Computed values

r2SCAN run on beta-K2SO4-type Tl2SeO4 finished: cohesive energy = 3.49 eV atom⁻¹
r2SCAN run on PtS in P42/mmc finished: cohesive energy = 4.86 eV atom⁻¹ [lab value: cohesive energy 4.83 eV per atom]
RPA run on AuCl3 in P21/c, on the r2SCAN+rVV10 structure finished: cohesive energy = 1.98 eV atom⁻¹
r2SCAN run on alpha-Na3SbS4 finished: cohesive energy = 3.14 eV atom⁻¹
r2SCAN run on wurtzite CdSe in P63mc, no. 186 finished: cohesive energy = 2.56 eV atom⁻¹ [lab value: cohesive energy 108.8 kcal/mol (atomization energy per formula unit)]
r2SCAN+rVV10 run on LiGaO2 in Pna21 finished: cohesive energy = 4.84 eV atom⁻¹
RPA run on hexagonal CuS, geometry optimized with r2SCAN finished: cohesive energy = 3.25 eV atom⁻¹ [lab value: cohesive energy 670.2 kJ/mol (298.15 K, atomisation enthalpy at 298 K)]
r2SCAN run on trigonal Ba3Bi2TeO9 in P-3c1, no. 165 finished: cohesive energy = 4.65 eV atom⁻¹
r2SCAN run on orthorhombic Ni4B3 in Pnma, no. 62 finished: cohesive energy = 5.59 eV atom⁻¹
r2SCAN+rVV10 run on α-BeSO4 finished: cohesive energy = 5.08 eV atom⁻¹
r2SCAN run on pyrite-type MnTe2 in Pa-3 finished: cohesive energy = 2.99 eV atom⁻¹
RPA run on antifluorite Li2S, geometry optimized with r2SCAN finished: cohesive energy = 3.41 eV atom⁻¹ [lab value: cohesive energy 3.59 eV per atom (heats of formation)]
r2SCAN+rVV10 run on half-Heusler LuPtBi in F-43m, no. 216 finished: cohesive energy = 5.51 eV atom⁻¹
r2SCAN+rVV10 run on ZrPd in Cmcm finished: cohesive energy = 5.89 eV atom⁻¹
r2SCAN run on tetragonal Hf2Au in I4/mmm, no. 139 finished: cohesive energy = 5.84 eV atom⁻¹
r2SCAN+rVV10 run on cubic MnV2O4 in Fd-3m, no. 227 finished: cohesive energy = 6.05 eV atom⁻¹
r2SCAN run on monoclinic LiBO2 finished: cohesive energy = 5.88 eV atom⁻¹
r2SCAN+rVV10 run on orthorhombic Ba2SiO4 in Pnma finished: cohesive energy = 6.28 eV atom⁻¹
r2SCAN+rVV10 run on Zn2MoO4(TeO3) in P21 finished: cohesive energy = 4.61 eV atom⁻¹
r2SCAN run on orthorhombic CeNiC2 in Amm2, no. 38 finished: cohesive energy = 6.30 eV atom⁻¹
r2SCAN run on cubic TiBr4 in Pa-3, no. 205 finished: cohesive energy = 3.38 eV atom⁻¹ [lab value: cohesive energy 3.13 eV per atom (heats of formation)]
r2SCAN+rVV10 run on W5Si3-type Cr5Si3 finished: cohesive energy = 4.36 eV atom⁻¹
r2SCAN+rVV10 run on orthorhombic HgCdSBr in Cmmm, no. 65 finished: cohesive energy = 2.00 eV atom⁻¹
RPA run on trigonal Pd2In3 in P-3m1, no. 164, geometry optimized with r2SCAN finished: cohesive energy = 3.46 eV atom⁻¹